First-principles data

At the r2SCAN ΔSCF on r2SCAN+rVV10 geometries level, a surface Ru atom (bonded to H and 9 Ru, and to C of the adsorbate; 0.1 Å above the adsorbate-free surface's top heavy atom) beside the adsorbed product of the step RuCp2 → C10H9Ru* + H* (RuCp2 dissociates at a C-H bond of a ring) on bare Ru(0001) slab (coverage 0.99 per nm²) (remark: its lab check passed, but had no case like this; the product may have lower forms) shows a core-level Ru 3d5/2 binding energy (from the Fermi level, calibrated to one measured line) of 279.84 eV, a core-level Ru 3d5/2 binding-energy shift (relative to the substrate's own line) of -0.15 eV, an initial-state part of the Ru 3d5/2 shift (relative to the substrate's own line) of -0.14 eV and a final-state (screening) part of the Ru 3d5/2 shift (relative to the substrate's own line) of -0.01 eV.
At the r2SCAN ΔSCF on r2SCAN+rVV10 geometries level, a Ru atom (bonded to 10 C) of intact adsorbed RuCp2 on pristine RuAl(110) (coverage 1.00 per nm²) (remark: its lab check passed, but had no case like this; its calibration, in a metal, may not carry over; at best metastable, as a reacted form is lower; a charge-transfer final state, so the main line may lie higher; less sure for a transition metal in a compound) shows a core-level Ru 3d5/2 binding energy (from the Fermi level, calibrated to one measured line) of 280.48 eV.